{"compound": "reaction Mo((CH3)3CN)* + O* → Mo(CH3C(CH2)(CH3)N)* + OH* on Mo(321)", "method": "optB88-vdW//rev-vdW-DF2", "remark": "this method puts whole depositions too far uphill", "reaction energy for separately adsorbed reactants and products [eV]": 0.42}
{"compound": "bare Ru(0001)", "system": "reaction HfCp(NMe2)3 → Hf(C5H5)(NMe2)2* + NMe2* (HfCp(NMe2)3 = (cyclopentadienyl)tris(dimethylamido)hafnium) at a full inhibitor layer of trimethylamine (bound by NMe3 → C3H8N* + ½ H2; 3.2 per nm²), 1.57 nm² cell", "method": "optB88-vdW//r2SCAN+rVV10", "remark": "not checked against measurements; a product has no bond to the surface, and might desorb; other bonds change too; the inhibitors move aside, over an unknown barrier", "ΔE, separated reactants → adsorbed products [eV]": 0.77}
{"compound": "hydroxylated α-cristobalite SiO2(101) with 4.9 single silanols per nm²", "system": "reaction O-SiMe2(NMe2)* + OH → O-SiMe(NMe2)(CH2)* + H2O (hydrogen abstraction by a radical; following O-H* + SiMe2(NMe2)2 → O-SiMe2(NMe2)* + HNMe2; the grafted Si is bonded to one O of the surface), 1.63 nm² cell", "method": "ωB97M-V//r2SCAN+rVV10", "remark": "not checked against measurements", "reaction energy after desorption of the gaseous product, relative to the separated reactants [eV]": -0.67, "ΔE_rxn from the separated reactants to the adsorbed products, prior to desorption [eV]": -0.81, "energy of desorption of the gaseous product [eV]": 0.14}
{"compound": "CH2NCH_ads → CHNCH_ads + H_ads on silicon-terminated tetragonal MoSi2(112)", "method": "r2SCAN+rVV10//rev-vdW-DF2", "remark": "not checked against measurements; the surface itself rearranges", "reaction energy for separately adsorbed reactants and products [eV]": 0.32}
{"compound": "HCOOH* → COOH* + H* on Rh(111) precovered with 9.9 CO/nm²", "system": "1.01 nm² cell", "method": "RPBE//rev-vdW-DF2", "remark": "not checked against measurements", "reaction energy for separately adsorbed reactants and products [eV]": 0.69}